Calculated properties

According to LAK on r2SCAN geometries, an H atom (of a hydroxyl; nearest O at 0.980 and 1.88 Å; its O has In at 2.13 Å (which has 6 O), In at 2.17 Å (6 O)) at interstitial H (charge +1; as a hydroxyl; nearest metals Ga at 2.4 Å, In at 2.5 Å, Ga at 2.6 Å, In at 2.7 Å and Ga at 2.8 Å) in amorphous indium gallium oxide with an atomic In:Ga ratio of 1:2 (remark: such values missed their lab check, which had only other elements; a learned potential made the glass) has a quadrupole coupling C_Q of ²H of 0.243 MHz and a field-gradient asymmetry η of 0.08.

According to LAK on r2SCAN geometries, an O atom (bonded to 1 In, 1 Ga and 2 Zn; 3.94 Å from the defect) at interstitial H (charge -1; as H on metal; nearest metals Zn at 1.6 Å, Zn at 1.7 Å, Ga at 2.7 Å, Zn at 3.1 Å and In at 3.1 Å) in amorphous InGaZnO4 of low density (5.24 g/cm³) (remark: such values missed their lab check; a learned potential made the glass; usually not the lowest form at this charge) has a quadrupole coupling C_Q of ¹⁷O of 2.17 MHz.

According to rev-vdW-DF2//r2SCAN+rVV10, bis(ethylcyclopentadienyl)ruthenium adsorbed on a full inhibitor layer of pentanenitrile (bound by BuCN → C5H8N* + ½ H2; 2.5 per nm²) on bare Ru(0001) slab (surface cell area 1.57 nm²) (remark: not checked against measurements) has a molecular adsorption energy (negative if bound) of -0.77 eV.

According to optB88-vdW//r2SCAN+rVV10, the reaction Mo(cht)(CO)3 → C10H7MoO3* + H* (by C-H scission; Mo(cht)(CO)3 = tricarbonyl(cycloheptatriene)molybdenum) at a full inhibitor layer of (dimethylamino)trimethylsilane (bound by SiMe3(NMe2) → SiC5H14N* + ½ H2; 2.0 per nm²), less one molecule per cell, on bare W(110) (1.48 nm² cell) (remark: not checked against measurements; other bonds change too) has a reaction energy (from the separated reactants to the adsorbed products) of -5.12 eV.

According to RPBE//rev-vdW-DF2, the net process consuming one RhF6(g) and 3/4 Si2H6(g) and releasing 3/2 SiF4(g) and 9/4 H2(g) per atom of solid Rh deposited (remark: this method missed its lab check, putting depositions too far uphill) has an electronic reaction energy of -14.39 eV, a reaction free energy with each gas at 1 bar (200 °C) of -15.42 eV, a reaction free energy with each gas at 1 bar (300 °C) of -15.63 eV and a reaction free energy with each gas at 1 bar (400 °C) of -15.83 eV.

At the PBE0-D3(BJ)//ωB97X-D3(BJ) level, gaseous ZrCl2Br2 (name: dibromodichlorozirconium) shows a vertical ionization energy of 10.69 eV.

According to PBEsol on r2SCAN+rVV10 geometries, a shorted capacitor of tetragonal (P4mm) BaTiO3 (001) between SrO-ended SrRuO3(001) electrodes (17 cation planes thick, ending in TiO2, cubic perovskite SrRuO3 strained to fit the film, abrupt single-domain model, with Al in place of all the outermost cations at its top interface, polarized toward the top interface, reached by spontaneous reversal from the opposite polarity) (remark: not checked against measurements; sensitive to spin) has an out-of-plane electric field in the film (negative if it opposes the polarization) of -0.2 MV/cm.

At the r²SCAN level, a Zn atom (bonded to 4 O at 1.96 to 2.02 Å) in amorphous Ga-Zn oxide (Ga:Zn = 1:5) (defect-free, quenched sample 1) (remark: such values missed their lab check; a learned potential made the glass) shows a quadrupole coupling C_Q of ⁶⁷Zn of 16.6 MHz and a field-gradient asymmetry η of 0.55.

According to scalar-relativistic PBE0, an isolated pair of neutral Be and Ru atoms (lowest electronic state found, head-on collision, by centre-of-mass energy) (remark: not checked against measurements) has a distance of closest approach (at 1 eV) of 1.471 Å, a distance of closest approach (at 3 eV) of 1.380 Å, a distance of closest approach (at 10 eV) of 1.201 Å, a distance of closest approach (at 30 eV) of 0.985 Å, a distance of closest approach (at 100 eV) of 0.751 Å and a distance of closest approach (at 300 eV) of 0.542 Å.

At the rev-vdW-DF2 level, the band of the up-and-down vibration of H bonded to three Mo (mixed with the in-plane vibration of H bonded to three Mo; 2 modes per cell) at the reacting site after the step H2 → H* + H* (H2 dissociates at a bond to H) on Mo(110) (clean) (1.1 nm² surface cell) (remark: such values missed their lab check in r2SCAN+rVV10; the product may have lower forms) shows a harmonic wavenumber (intensity-weighted mean) of 1160 cm-1.

At the r²SCAN level, a Zn atom (bonded to 5 O; 2.72 Å from the defect) at interstitial H (charge -1; as a hydroxyl; nearest metals Zn at 2.4 Å, In at 2.7 Å, Ga at 2.7 Å, Zn at 2.7 Å and In at 2.8 Å) in a-In–Ga–Zn–O with cation ratio In:Ga:Zn = 1:3:2 (remark: not checked against measurements; a learned potential made the glass; metals trap two of the electrons, and in HSE06 such forms are almost never as stable as charge +1; includes a lasting rearrangement of the glass; without the cell's charged background, about 0.2 eV higher per unit of positive charge; with the core hole its sign may differ) shows an initial-state Zn 1s binding-energy shift (relative to its element's mean in the defect-free film) of -0.59 eV and an initial-state Zn 1s binding-energy shift (relative to the same atom without the defect) of 0.05 eV.

According to r2SCAN on r2SCAN+rVV10 geometries, a free-standing (001) film of 6 cation layers cut from polar orthorhombic (Pca21) Hf0.5Zr0.5O2 (polar axis c, Hf and Zr in alternate planes, 1×2 cell, with 3 × (F⁻ added on the positive face and O replaced by F on the negative face) per 53 Å² cell) (remark: not checked against measurements; includes the effect of the field from its faces' net charge; it may have no barrier to the lower form; rough, as the bare film leaves this phase; only metastable) has an energy change from the bare film (per pair of charges put on the faces, taking up HF and giving off H2O, negative if favorable) of -2.512 eV.